Calculated properties

PBEsol predicts that Cd5ZnS6 (space group R3) has a V/N of 23.8 Å^3/atom.